Within r2SCAN+D3(BJ)-ATM, ordered Ba0.75Sr0.25C2 (No. 5) (remark: doubtful: it includes the strain energy of another functional's geometry) is found to have a formation energy referenced to the C2/c phases of BaC2 and SrC2 of 4.299 meV per atom.